| formula | symmetry | system | functional | remark | result |
|---|---|---|---|---|---|
| dried amorphous SiO2, with strained, exposed Si and 1.4 free OH per nm² | - | C atom (in C2H3O2; bonded to 2 O and C) of reacted acetic acid (split into C2H3O2 (on Si) and H (on O)), coverage 0.69 per nm² | HSE06 ΔSCF on r²SCAN+rVV10 geometries | not checked against measurements; one small patch, and a learned potential made the glass; the surface is metastable, as it has a lower form; other products may be lower; less sure, as electrons probably drifted into a level that the hole pulls down | core-level C 1s binding-energy shift (relative to C bonded to 2 O and C in gaseous AcOH) -0.02 eV |
| adsorbate-free Ru(0001) | - | C atom (bonded to 2 H, and to 3 Ru of the surface) of intact adsorbed CH2, surface concentration Γ = 0.99 nm⁻² | PBEsol ΔSCF on r²SCAN+rVV10 geometries | not checked against measurements | core-level C 1s binding-energy shift (relative to C bonded to 4 H in gaseous CH4, after adding the adsorbate-free surface's work function) -1.95 eV |
| Al2O3 (amorphous, 7.2 surface OH per nm²) | - | C atom (bonded to 2 H, N and C) of intact adsorbed HNEtMe, surface concentration Γ = 0.90 nm⁻² | HSE06 ΔSCF on r²SCAN+rVV10 geometries | not checked against measurements; one small patch, and a learned potential made the glass; the surface is metastable, as it has a lower form | core-level C 1s binding-energy shift (relative to C bonded to 2 H, N and C in gaseous HNEtMe) -0.04 eV |
| adsorbate-free Mo(110) | - | C atom (bonded to 2 N, and to 3 Mo of the surface) of intact adsorbed 1,3-dimethylimidazol-2-ylidene, surface concentration Γ = 0.89 nm⁻² | RPBE ΔSCF on r²SCAN+rVV10 geometries | not checked against measurements | core-level C 1s binding-energy shift (relative to C bonded to 2 N in gaseous IMe, after adding the adsorbate-free surface's work function) -0.66 eV |
| HfO2 (amorphous, 6.7 surface OH per nm²) | - | C atom (in CHO2; bonded to H and 2 O) of reacted HCOOH (split into CHO2 (on Hf) and H (on O)), surface concentration Γ = 0.84 nm⁻² | PBEsol ΔSCF on r²SCAN+rVV10 geometries | not checked against measurements; one small patch, and a learned potential made the glass; other products may be lower; less sure, as electrons probably drifted into a level that the hole pulls down | core-level C 1s binding-energy shift (relative to C bonded to H and 2 O in gaseous HCOOH) -2.85 eV |
| p(2×2)-O/Ir(111) (0.25 ML, fcc hollow) | - | C atom (bonded to 2 H, O and C) of intact adsorbed EtOH, surface concentration Γ = 0.98 nm⁻² | PBEsol ΔSCF on r²SCAN+rVV10 geometries | not checked against measurements | core-level C 1s binding-energy shift (relative to C bonded to 2 H, O and C in gaseous EtOH, after adding the adsorbate-free surface's work function) -0.63 eV |
| β-Si3N4(0001) with 6.0 NH2 and 6.0 NH per nm² | - | C atom (in C8H11O2Si; bonded to H and 2 C; one of 5 alike) of the adsorbed product of the step N-H* + SiPh(OMe)3 → N-SiPh(OMe)2* + MeOH, coverage 0.67 per nm² | PBEsol ΔSCF on r²SCAN+rVV10 geometries | not checked against measurements; the product may have lower forms | core-level C 1s binding-energy shift (relative to C bonded to H and 2 C in gaseous SiPh(OMe)3, 1.39 and 1.40 Å from its heavy neighbours) -1.10 eV |
| bare Si(100), with buckled dimers (p(2×2)) | - | C atom (bonded to H and 2 C, and to Si of the surface; one of 2 alike) of intact adsorbed benzotriazole, coverage 0.85 per nm² | PBEsol ΔSCF on r²SCAN+rVV10 geometries | not checked against measurements | core-level C 1s binding-energy shift (relative to C bonded to H and 2 C in gaseous benzotriazole, 1.38 and 1.41 Å from its heavy neighbours) -0.63 eV |
| C | Fd-3m | Mg on C's site next to interstitial C, charge -2, atom: C with 4 C at 1.33 to 1.52 Å, part of the defect | r²SCAN ΔSCF | such values missed their lab check | core-level C 1s binding-energy shift (relative to the perfect crystal) -2.68 eV; initial-state part of the C 1s shift (relative to the perfect crystal) -2.87 eV; final-state (screening) part of the C 1s shift (relative to the perfect crystal) 0.19 eV |